Computed values

r2SCAN meta-GGA gives α-MnBi a square root of the per-axis mean-square displacement (MSD) of Mn at 298 K of 0.108 Å and a square root of the per-axis mean-square displacement (MSD) of Bi at 298 K of 0.103 Å. r2SCAN meta-GGA gives trigonal CaCd₂P₂ in P3̄m1, #164 a square root of the per-axis mean-square displacement (MSD) of Ca at 298 K of 0.102 Å, a square root of the per-axis mean-square displacement (MSD) of Cd at 298 K of 0.106 Å and a square root of the per-axis mean-square displacement (MSD) of P at 298 K of 0.090 Å.